First-principles data

With r²SCAN, we obtain for a statistically disordered mixed crystal of CuBSe0.75S1.25 (I-42d) a mixing enthalpy of 12.3 meV/atom, a solid-solution interaction parameter W of 0.105 eV per shared site, a ρ of 4.78 g/cm3 and a (V − V_Vegard)/V_Vegard of 0.0 %. With r²SCAN, we obtain for an AuAg3F8(011) slab (C222) (top layer F, then 3 F) a vacuum work function of 7.5 eV.